Simulation summary

The Sb_Ge defect in C2 Ga1 Ge1 Mo4 [P-6m2] (1 of 4 replaced) was studied in MACE-MPA-0 (machine-learned potential), where its substitution energy equals 0.86 eV.

A (110) film of MgNbCo2 (about 11 Å thick, with Ga for the outermost Mg) was studied in HSEsol (remark: doubtful), where its work function equals 4.25 eV.

Within N12-SX, Au1 Ba1 Sc1 Te3 [P21/m] is found to have a calculated band gap of 0.65 eV.

The (11-20) face of Al5 Co1 Cu1 [R3m] (4.2 Å thick film) was studied in r²SCAN, where its surface energy equals 1.33 J/m2.

A neutral Ga vacancy in Sc3Rh4Ga [R-3m] (32-atom cell, from the pure elements) was studied in SevenNet-l3i5 (machine-learned potential), where its defect formation energy equals 2.62 eV.

The Nb_Ti defect in Au1 Co4 Ti1 [F-43m] (1 of 4 replaced) was studied in PBEsol (remark: doubtful), where its density of states within about 0.4 eV of the Fermi level equals 1.244 states/eV per atom, its spin polarisation near the Fermi level equals -60.23 % and its largest spin moment on one atom equals 1.434 μB.

Within LDA, the (100) face of Cu1 Fe1 Zr3 [C2/m] (7.8 Å thick film) is found to have a calculated band gap of 0.00 eV.

The neutral Te_Ti defect (next to 6 Se) in Hf3 Se9 Te1 Ti2 [P3m1] (45-atom cell, μi = μi(pure element)) was studied in HSE06+D3(BJ) (remark: doubtful: it includes the strain energy of another functional's geometry), where its defect formation energy equals 3.55 eV.